crystal; system; method; remark; result
gaseous Ni(CO)2(NH3); name: amminedicarbonylnickel; PBE0-D3(BJ)//ωB97X-D3(BJ); "not checked against measurements; the double hybrid and the other functionals disagree"; "ionization energy without geometry relaxation 7.05 eV; adiabatic ionization energy 6.53 eV"
gaseous Co(CO)3; name: tricarbonylcobalt; B2GP-PLYP-D3(BJ)//ωB97X-D3(BJ); spin-contaminated; ionization energy without geometry relaxation 7.62 eV
gaseous MgCl(OiPr); name: chloro(isopropoxo)magnesium; B2GP-PLYP-D3(BJ)//ωB97X-D3(BJ); not checked against measurements; "ionization energy without geometry relaxation 9.78 eV; adiabatic ionization energy 9.20 eV; vertical electron affinity 0.18 eV; EA_ad 0.72 eV; anion vertical detachment energy 1.60 eV"
gaseous InMe2(acac); name: (acetylacetonato)dimethylindium; r2SCAN-D4//ωB97X-D3(BJ); not checked against measurements; "ionization energy without geometry relaxation 7.96 eV; adiabatic ionization energy 7.79 eV; EA_ad 0.31 eV; anion vertical detachment energy 0.66 eV"
gaseous CH2ClCH2Cl; name: 1,2-dichloroethane; ωB97M-V//ωB97X-D3(BJ); -; "ionization energy without geometry relaxation 11.20 eV; adiabatic ionization energy 10.54 eV"
gaseous In(vinyl)2; name: divinylindium; PBE0-D3(BJ)//ωB97X-D3(BJ); not checked against measurements; "ionization energy without geometry relaxation 6.98 eV; adiabatic ionization energy 5.91 eV; vertical electron affinity 0.94 eV; EA_ad 1.48 eV; anion vertical detachment energy 1.79 eV"
gaseous ZnMe(NEtMe); name: (ethylmethylamido)(methyl)zinc; r2SCAN-D4//ωB97X-D3(BJ); not checked against measurements; "ionization energy without geometry relaxation 7.25 eV; adiabatic ionization energy 7.07 eV"
gaseous CH3I; name: iodomethane; B2GP-PLYP-D3(BJ)//ωB97X-D3(BJ); -; "ionization energy without geometry relaxation 9.38 eV; adiabatic ionization energy 9.31 eV"
gaseous MoHCl; name: chlorohydridomolybdenum; B2GP-PLYP-D3(BJ)//ωB97X-D3(BJ); not checked against measurements; "ionization energy without geometry relaxation 8.61 eV; adiabatic ionisation energy to the rearranged cation 8.09 eV; vertical electron affinity 1.01 eV; EA_ad 1.74 eV; anion vertical detachment energy 2.50 eV"
gaseous C6F6; name: hexafluorobenzene; B2GP-PLYP-D3(BJ)//ωB97X-D3(BJ); -; "ionization energy without geometry relaxation 10.15 eV; adiabatic ionization energy 9.77 eV; EA_ad 0.43 eV"
gaseous PH2(tBu); name: (tert-butyl)phosphine; r2SCAN-D4//ωB97X-D3(BJ); this method's mean absolute error is over its lab check's limit; ionization energy without geometry relaxation 8.99 eV
gaseous SiH(OMe)2; name: hydridodimethoxosilicon; CCSD(T)//ωB97X-D3(BJ); not checked against measurements; "ionization energy without geometry relaxation 7.66 eV; adiabatic ionization energy 6.31 eV; vertical electron affinity 0.44 eV; EA_ad 1.30 eV; anion vertical detachment energy 2.02 eV"